{"formula": "(110) tetragonal Ta₂W₂VC₅ surface", "sg": "I4/mmm, tetragonal", "case": "4.4 Å film", "xc": "HISS", "E_vac − EF [eV]": 3.6}